Computed values

Within r2SCAN+rVV10, Pn-3m SiC2N4(100), distorted by relaxation, on P-6m2 WN(10-10) (remark: this method missed its lab check) is found to have an electronic permittivity of the film's bulk crystal along the normal of 2.49.